In experiments on Pd (fcc, Fm-3m), the mean surface energy is 2.1 J/m². Calculations on face-centered cubic Pd (1 1 0) (d_slab = 9.6 Å) with EAM (force field) yield a surface energy of 1.48 J/m2. Calculations on GeSiO4 (0 1 0) (Cmmm) (d_slab = 6.1 Å) with rigid-ion Morse (force field) yield a surface energy of 1.68 J/m2. With SevenNet-0 (machine-learned potential), we obtain for double perovskite Ba2ZnMoO6 (1 1 0) (d_slab = 8.7 Å) a surface energy of 0.68 J/m2. With MACE-MPA-0 (machine-learned potential), we obtain for Cd2Hg3SeTe4 (1 0 0) (Imm2) (d_slab = 4.6 Å) a surface energy of 0.10 J/m2. Calculations on the (0 1 0) facet of MgCdZn4O6 (magnesium cadmium zinc oxide) (Cm) (d_slab = 5.0 Å) with MACE-MPA-0 (machine-learned potential) yield a surface energy of 0.89 J/m2. With DFT-r2SCAN, we obtain for the (11-20) surface of CdZnTe2 (P3m1) (11.0 Å film) a surface energy of 0.22 J/m2. With DFT (LDA), we obtain for the (100) surface of HfO2 (P42/nmc) (7.1 Å film) (remark: doubtful: it includes the strain energy of another functional's geometry) a surface energy of 1.40 J/m2. With SevenNet-l3i5 (machine-learned potential), we obtain for HInO2 (1 0 0) (Pmn21) (d_slab = 6.7 Å) a surface energy of 1.03 J/m2. With optB88-vdW, we obtain for the (0 0 1) facet of Ca-Bi compound CaBi2 (Cmcm) (d_slab = 4.5 Å) a surface energy of 0.59 J/m2. With optB88-vdW, we obtain for the (0 0 1) facet of Ru-Rh compound Ru2Rh (Cmcm) (d_slab = 6.4 Å) (remark: doubtful: it includes the strain energy of another functional's geometry) a surface energy of 2.66 J/m2. With DFT-r2SCAN, we obtain for B27 TiSi (1 0 0) (d_slab = 9.8 Å) (remark: doubtful: it includes the strain energy of another functional's geometry) a surface energy of 2.44 J/m2. With PET-MAD-S 1.6 (machine-learned potential), we obtain for the (11-20) facet of SrGaAl2Si (strontium gallium aluminum silicide) (P-3m1) (d_slab = 6.3 Å) a surface energy of 0.86 J/m2. With DFT (LDA), we obtain for the (11-20) surface of PdNi (R-3m) (8.1 Å film) (remark: doubtful: it includes the strain energy of another functional's geometry) a surface energy of 2.25 J/m2. With PET-OMat-S (machine-learned potential), we obtain for epsilon-Lu2S3 (0001) (d_slab = 12.0 Å) a surface energy of 0.27 J/m2. Calculations on the (11-20) surface of SrPtAs (P63/mmc) (4.3 Å film) with DFT-PBE yield a surface energy of 0.71 J/m2. With MACE-MPA-0+D3(BJ) (machine-learned potential), we obtain for the (111) surface of antifluorite Li2S (Fm-3m) (9.9 Å film) a surface energy of 0.64 J/m2. Calculations on the (100) surface of W2MoSi6 (Fmmm) (9.1 Å film) with DFT-r2SCAN yield a surface energy of 2.38 J/m2. Calculations on the (10-10) facet of Mg-Ag compound MgAg (R-3m) (d_slab = 5.2 Å) with DFT-PBE (remark: doubtful: it includes the strain energy of another functional's geometry) yield a surface energy of 0.98 J/m2. With optB86b-vdW, we obtain for the (100) surface of Sc4AlN5 (C2/m) (13.5 Å film) (remark: doubtful: it includes the strain energy of another functional's geometry) a surface energy of 3.81 J/m2. Calculations on the (11-20) facet of CsCd4As3 (cesium cadmium arsenide) (R-3m) (d_slab = 11.2 Å) with DFT (LDA) (remark: doubtful: it includes the strain energy of another functional's geometry) yield a surface energy of 0.46 J/m2. Calculations on the (1 1 0) facet of ScInN2 (scandium indium nitride) (P4/mmm) (d_slab = 6.8 Å) with DFT-PBE (remark: doubtful: it includes the strain energy of another functional's geometry) yield a surface energy of 0.81 J/m2. With DFT-PBE, we obtain for B11 TiCu (1 0 0) (d_slab = 9.4 Å) a surface energy of 2.00 J/m2. Calculations on the (1 0 0) facet of PbCdSe2 (lead cadmium selenide) (Pmn21) (d_slab = 6.1 Å) with DFT-r2SCAN (remark: doubtful: it includes the strain energy of another functional's geometry) yield a surface energy of 0.59 J/m2. Calculations on the (1 0 0) facet of Sc2AlN3 (scandium aluminum nitride) (Cmc21) (d_slab = 16.0 Å) with DFT-PBEsol yield a surface energy of 1.57 J/m2.